Within r2SCAN with HSE06 band edges, a vacant strontium site in calcium ferrite-type SrIn2O4 (remark: further charges may be stable) is found to have a FWHM at 300 K of the luminescence from electron capture by a centre of charge -1 of 0.59 eV.